Crystal  Case  Method  net unpaired spin on all gallium atoms combined [electrons]  net unpaired spin on all magnesium atoms combined [electrons]  net unpaired spin on all nitrogen atoms combined [electrons]  net unpaired spin on all phosphorus atoms combined [electrons]
gallium nitride  substitutional Mg impurity at the Ga site paired with a substitutional P impurity at the N site (Mg(Ga)–P(N)), 0 charge state, S = 1/2, near-C3v symmetry  hybrid DFT (HSE06)  0.04  0.06  0.36  0.55